Computed values

Compound & System & Method & Remark & IP − IP_bare (each from the bulk valence band edge and averaged over both faces) [eV] \\
\hline
substrate-free ZrO2 film 6 cation layers thick, cut parallel to the (010) plane of the non-polar Pbcn crystal & planes indexed using lattice constants 5.0, 5.6, 5.2 Å, after adsorption of 2 H2O on each face of the 26 Å² cell & r2SCAN+rVV10 & not checked against measurements; the Pbcn crystal isn't quite a minimum; the bare film is only metastable; it may have no barrier to the lower form; sensitive to the arrangement of H; only metastable & 1.13 \\
free-standing (011) slab of polar orthorhombic (Pca21) Hf0.5Zr0.5O2 with 8 cation layers & spontaneous polarization along c, Hf and Zr on alternating atomic planes, 2:1 F-for-O exchange, 2 O replaced per 37 Å² of each surface & r2SCAN+rVV10 & not checked against measurements; the bare film is only metastable & 3.39 \\